DFT results

| Crystal | Case | Method | Remark | Result |
|---|---|---|---|---|
| Zn/Ta co-doped zinc-blende AlN (25% Zn and 12.5% Ta, as fractions of cation sites) | cell and ions relaxed to zero stress, single Al30Zn12Ta6N48 SQS cell | DFT-PBEsol | not checked against measurements | unit-cell edge length a 4.482 Å |
| polar orthorhombic (Pca21) Hf0.5Zr0.5O2 with La on 12.5% of the cation sites and W on 6.25% of the cation sites | stress-free, one quasi-random Hf13Zr13La4W2O64 cell | DFT-PBEsol | not checked against measurements | unit-cell edge length a 5.320 Å; unit-cell parameter b 5.114 Å; lattice constant c 5.135 Å |
| rutile-structured TiO2 | (111) film strained 25% of the way to the lattice of RhO2, space group Imma, the ideal rutile cell's axes a ≤ b | DFT-PBEsol | not checked against measurements; its symmetry isn't settled | unit-cell edge length a 4.579 Å; b lattice parameter 4.579 Å; lattice parameter c 2.946 Å; Vf.u. 30.88 Å^3; maximum absolute deviation of the lattice angles α, β, γ from 90° 0.4 degrees |
| Mg and W co-doped wurtzite AlN (37.5% and 12.5% of cation sites, respectively) | cell and ions relaxed to zero stress, single Al24Mg18W6N48 SQS cell | r2SCAN+rVV10 | not checked against measurements | unit-cell edge length a 3.270 Å; lattice constant c 4.993 Å |